## substrate-free ZrO2 film with a thickness of 6 cation layers, cut parallel to the (010) plane of the polar Pca21 crystal, c as the polar axis, uptake of 3 H2O per surface in a 27 Å² cell
r2SCAN+rVV10 results
remark: not checked against measurements; the bare film is only metastable; some molecules are loosely bound and turn easily; sensitive to the arrangement of H
IP − IP_bare (each from the bulk valence band edge and averaged over both faces): -1.29 eV

## substrate-free Hf0.5Zr0.5O2 film with a thickness of 6 cation layers, cut parallel to the (100) plane of the polar Pca21 crystal, polarization along the c axis, alternating Hf/Zr layers, coverage of 1 NH3 per 26 Å² on each surface
r2SCAN+rVV10 results
remark: not checked against measurements; the bare film is only metastable; sensitive to the arrangement of H
IP − IP_bare (each from the bulk valence band edge and averaged over both faces): -1.18 eV

## unsupported (101) nanosheet comprising 5 cationic layers of t-HfO2 (P42/nmc), indexed in a 3.6 × 3.6 × 5.2 Å basis, double-sided H2O adsorption, 2 per side per 45 Å² cell
r2SCAN+rVV10 results
remark: not checked against measurements; the bare film is only metastable; it may have no barrier to the lower form; sensitive to the arrangement of H; only metastable
IP − IP_bare (each from the bulk valence band edge and averaged over both faces): -0.30 eV